cubic perovskite CaNbO3 (Pm-3m) by PW91 (remark: doubtful: it includes the strain energy of another functional's geometry) → formation energy -2.8 eV per atom
monoclinic CoO12Sn3Sr5 (Cm) by PBE+U → formation energy -2.6 eV per atom